[optB88-vdW on rev-vdW-DF2 geometries] (111) face of bare nickel, ordered monolayer of the carboxylic acid C9H18O2 (R-COOH → RCOO* + ½ H2, R = octyl), coverage 3.85 molecules nm⁻², 1 per surface cell (remark: this kind of calculation missed its lab check; such changes were mostly too negative; noisy by about 0.05 eV): coating-induced work function change = -1.33 eV
[rev-vdW-DF2] (111) face of bare aluminum, ordered monolayer of the alcohol C10H5F17O (R-OH → RO* + ½ H2, R = 1H,1H,2H,2H-perfluorodecyl), coverage 2.42 molecules nm⁻², 1 per surface cell (remark: this kind of calculation missed its lab check; such changes were mostly too negative; a thicker slab binds a little more weakly): coating-induced work function change = -0.50 eV
[BEEF-vdW on rev-vdW-DF2 geometries] bare TiN(100), ordered monolayer of the sulfonic acid C8H18O3S (R-SO3H → RSO3* + ½ H2, R = octyl), 3.74 molecules per nm², 1 per cell (remark: this kind of calculation missed its lab check; such changes were mostly too negative): coating-induced work function change = 1.21 eV
[r2SCAN+rVV10 on rev-vdW-DF2 geometries] bare wurtzite ZnO(10-10), ordered monolayer of the phosphonic acid C2H7O3P (R-PO(OH)2 → RPO3H* + H*, R = ethyl, H* on a surface anion), 3.98 molecules per nm², 2 per cell (remark: this kind of calculation missed its lab check; such changes were mostly too negative; a proton has passed between the heads, so the equation gives their average form): work function shift relative to the uncoated surface, from the vacuum potential step in the absence of band bending = -0.14 eV
[BEEF-vdW on rev-vdW-DF2 geometries] clean RuAl(110) surface, ordered monolayer of the carboxylic acid C12H25NO2 (R-COOH → RCOO* + ½ H2, R = 11-aminoundecyl), coverage 3.99 molecules nm⁻², 1 per surface cell (remark: this kind of calculation missed its lab check; r2SCAN+rVV10's magnetism here may be an artefact; such changes were mostly too negative): coating-induced work function change = -2.11 eV
[BEEF-vdW on rev-vdW-DF2 geometries] (110) face of bare tantalum, ordered monolayer of the sulfonic acid C4H10O3S (R-SO3H → RSO3* + ½ H2, R = butyl), coverage 4.35 molecules nm⁻², 1 per surface cell (remark: this kind of calculation missed its lab check; such changes were mostly too negative; its size may be too small, as electrons can leak through the layer): coating-induced work function change = -3.16 eV
[r2SCAN+rVV10 on rev-vdW-DF2 geometries] bare θ-TaN(0001), ending in Ta, ordered monolayer of the thiol C18H38S (R-SH → RS* + ½ H2, R = octadecyl), 5.38 molecules per nm², 2 per cell (remark: this kind of calculation missed its lab check; such changes were mostly too negative): coating-induced work function change = -2.71 eV
[rev-vdW-DF2] (0001) face of bare ruthenium, ordered monolayer of the carboxylic acid C8H8O2 (R-COOH → RCOO* + ½ H2, R = benzyl), coverage 3.97 molecules nm⁻², 2 per surface cell (remark: this kind of calculation missed its lab check; such changes were mostly too negative): coating-induced work function change = -1.35 eV
[optB88-vdW on rev-vdW-DF2 geometries] bare rutile GeO2(110), ordered monolayer of the amine C4H11N (R-NH2 → RNH2*, R = butyl), 3.74 molecules per nm², 2 per cell (remark: this kind of calculation missed its lab check; sensitive to the slab's thickness; such changes were mostly too negative): work function shift relative to the uncoated surface, from the vacuum potential step in the absence of band bending = -3.25 eV
[BEEF-vdW on rev-vdW-DF2 geometries] (110) face of bare tungsten, ordered monolayer of the carboxylic acid C8H8O2 (R-COOH → RCOO* + ½ H2, R = benzyl), coverage 4.04 molecules nm⁻², 2 per surface cell (remark: this kind of calculation missed its lab check; such changes were mostly too negative): coating-induced work function change = -1.72 eV
[r2SCAN+rVV10 on rev-vdW-DF2 geometries] bare rutile SnO₂(110), ordered monolayer of the carboxylic acid C12H22O2 (R-COOH → RCOO* + H*, R = undec-10-enyl, H* on a surface anion), coverage 4.66 molecules nm⁻², 2 per surface cell (remark: this kind of calculation missed its lab check; sensitive to the slab's thickness; such changes were mostly too negative; not every molecule is bonded to the surface; protons moved, so the layer isn't quite the equation's product): work function shift relative to the uncoated surface, from the vacuum potential step in the absence of band bending = -1.84 eV
[BEEF-vdW on rev-vdW-DF2 geometries] unpassivated (0001) face of hexagonal La₂O₃, ordered monolayer of the carboxylic acid C5H10O2 (R-COOH → RCOO* + H*, R = butyl, H* on a surface anion), coverage 3.74 molecules nm⁻², 2 per surface cell (remark: this kind of calculation missed its lab check; such changes were mostly too negative; includes a rearrangement of the surface): work function shift relative to the uncoated surface, from the vacuum potential step in the absence of band bending = -0.83 eV
[rev-vdW-DF2] bare rutile TiO₂(110), ordered monolayer of the phosphonic acid C11H25O3P (R-PO(OH)2 → RPO3H* + H*, R = undecyl, H* on a surface anion), coverage 3.49 molecules nm⁻², 2 per surface cell (remark: this kind of calculation missed its lab check; sensitive to the slab's thickness; such changes were mostly too negative; protons moved, so the layer isn't quite the equation's product): work function shift relative to the uncoated surface, from the vacuum potential step in the absence of band bending = -1.41 eV
[r2SCAN+rVV10 on rev-vdW-DF2 geometries] bare GaN(10-10), ordered monolayer of the sulfonic acid C10H5F17O3S (R-SO3H → RSO3* + H*, R = 1H,1H,2H,2H-perfluorodecyl, H* on a surface anion), 3.04 molecules per nm², 1 per cell (remark: this kind of calculation missed its lab check; such changes were mostly too negative): work function shift relative to the uncoated surface, from the vacuum potential step in the absence of band bending = 0.43 eV
[r2SCAN+rVV10 on rev-vdW-DF2 geometries] bare Rh(111), ordered monolayer of the phosphonic acid C7H9O3P (R-PO(OH)2 → RPO3H* + ½ H2, R = benzyl), 4.02 molecules per nm², 2 per cell (remark: this kind of calculation missed its lab check; such changes were mostly too negative): coating-induced work function change = -1.58 eV
[rev-vdW-DF2] clean MgO(100) surface, ordered monolayer of the thiol C4H10S (R-SH → RS* + H*, R = butyl, H* on a surface anion), coverage 3.25 molecules nm⁻², 2 per surface cell (remark: this kind of calculation missed its lab check; such changes were mostly too negative; protons moved, so the layer isn't quite the equation's product): work function shift relative to the uncoated surface, from the vacuum potential step in the absence of band bending = 0.55 eV